The (112) surface plane of CrAl3 [I4/mmm] (without spin polarization) was studied in r2SCAN, where its surface energy equals 0.93 J/m².

Ti6ZnGa [P-6m2] was studied in r2SCAN, where its bulk modulus equals 111 GPa.

Within r2SCAN, NbMo2O6 [P42/mnm] is found to have a calculated band gap of 0.00 eV.

Within r2SCAN+rVV10, ZrNCl [R-3m] is found to have a bulk modulus of 55 GPa.